| crystal | space group | functional | result |
|---|---|---|---|
| cobalt nickel antimonide (CoNiSb) | P4/nmm, tetragonal | r2SCAN with spin–orbit coupling | magnetic anisotropy constant K 1.29 MJ/m³; magnetic anisotropy energy (MAE) 0.37 meV per magnetic atom |
| Sc2CoRu | Fm-3m | DFT-r2SCAN | rigidity modulus 60.4 GPa; E 154 GPa; Poisson's ratio (μ) 0.28; theoretical density 6.49 g cm⁻³; bulk modulus of elasticity 115 GPa; universal anisotropy index A^U 0.16 |
| C6H4CdN6O8Pb2 | C2/c, monoclinic | r2SCAN+rVV10 shifted to the HSE06 gap | photon energy hν at the 1 per micron onset of direct absorption 5.25 eV; theoretical absorption onset energy minus bandgap 0.15 eV; photon energy hν at the 10 per micron onset of direct absorption 5.58 eV; coefficient of direct absorption for 589 nm light 0.00 per μm; ideal solar cell efficiency η (thickness L = 0.5 μm, direct absorption) 0.0 % |
| YBi2PuO8 | C2/m | DFT-r2SCAN | NN Pu–O separation 1.86 angstrom; NN Bi–O separation 2.13 angstrom; NN Y–O separation 2.27 angstrom |